Computed values

- BaCaFeRuO6 [R3]: DFT (r2SCAN) density ρ 5.85 g/cm3, energy above the lowest-energy combination of other phases 49 meV/atom, atomization energy per atom 5.38 eV/atom
- zirconium aluminum carbide (Zr2Al3C4) [P63/mmc]: DFT (PBE) density ρ 4.75 g/cm3, energy above the lowest-energy combination of other phases -9 meV/atom, atomization energy per atom 6.49 eV/atom, electronic DOS g(EF) 0.11 per eV per atom [expt.: Zr2Al3C4 (P63mc): density = 4.73 g/cm³ (ceramic)]
- potassium nickel fluoride (KNi2F7) [Imma]: r2SCAN+U density ρ 3.60 g/cm3, energy above the lowest-energy combination of other phases 36 meV/atom
- intermetallic ThFe3Ni2 [P6/mmm]: DFT (r2SCAN) density ρ 9.63 g/cm3, energy above the lowest-energy combination of other phases 90 meV/atom, atomization energy per atom 4.99 eV/atom, electronic DOS g(EF) 0.83 per eV per atom